DFT results

dried amorphous SiO2, with strained, exposed Si and 1.4 free OH per nm², tricarbonyl(trimethylenemethane)ruthenium adsorbed, 1.45 nm² cell
functional: HSE06-D3(BJ)//r2SCAN+rVV10
remark: not checked against measurements; one patch of a glass that a learned potential made; the slab has a lower form
molecular adsorption energy (negative if bound): -0.77 eV

β-Si<sub>3</sub>N<sub>4</sub>(0001) slab carrying 6.0 OH and 6.0 NH surface groups per nm², bis(cyclopentadienyl)dimethylhafnium adsorbed, cell footprint 1.50 nm²
functional: optB88-vdW//r2SCAN+rVV10
remark: not checked against measurements; the slab has a lower form
molecular adsorption energy (negative if bound): -0.80 eV

Ru(0001) (clean surface), (2,4-dimethylpentadienyl)(ethylcyclopentadienyl)ruthenium adsorbed on a full inhibitor layer of butanal (bound by butanal → C4H7O* + ½ H2; 3.8 per nm²), cell footprint 1.57 nm²
functional: optB88-vdW//r2SCAN+rVV10
remark: not checked against measurements
molecular adsorption energy (negative if bound): -0.86 eV

W(110) (clean surface), butanal adsorbed, cell footprint 1.13 nm²
functional: RPBE//r2SCAN+rVV10
remark: not checked against measurements
molecular adsorption energy (negative if bound): -1.06 eV